First-principles data

* hexagonal AlAuSc in P-62c, +0.8% biaxial strain in the (10-10) plane: PBEsol D(E) averaged from about 0.4 eV below to about 0.4 eV above E$_F$ 0.470 states/eV per atom, mean biaxial stress (tension positive) 1.433 GPa
* orthorhombic Pd$_2$Mo$_2$GeSi in Pmc2$_1$: r2SCAN+D3(BJ)-ATM D(E) averaged from about 0.4 eV below to about 0.4 eV above E$_F$ 0.709 states/eV per atom